At the RPBE//r²SCAN+rVV10 level, the etch step (*Si)2SiF2 + HCl(g) → (*Si)SiClF2 + *SiH (HCl breaking the Si-Si back bond; once the site has reacted with 1 HF) on Si(111):H with one H per top Si (1.15 nm² surface cell) (remark: not checked against measurements) shows an adsorption energy of the unreacted molecule (negative = exothermic) of 0.00 eV and an E(product) − E(separated reactants) of -0.13 eV.

According to RPBE//r²SCAN+rVV10, the etch step (*O)3SiF + CH2F2(g) → (*O)2SiF2 + *OCH2F (CH2F2 breaking the Si-O back bond) on amorphous SiO2 with a surface OH density of 4.1 nm⁻² (fourfold-coordinated Si, initially 1.58 Å from F and 1.60/1.61/1.63 Å from its O neighbors, 1.63 Å bond dissociates, 1.45 nm² simulation cell) (remark: not checked against measurements; one patch of a glass that a learned potential made; one site of one small amorphous model; the reference surface relaxed to a lower form; the surface is metastable, as it has a lower form) has an adsorption energy of the pre-reaction complex (negative if exothermic) of 0.09 eV, an E(product) − E(separated reactants) of -0.90 eV and a net energy change from non-interacting reactants to product at the preferred site among those tested of -1.00 eV.